Crystal  Space group  Theory  Formation energy per atom [eV per atom]
MgRh2NiC  P4/mmm  RPA@r2SCAN  -0.23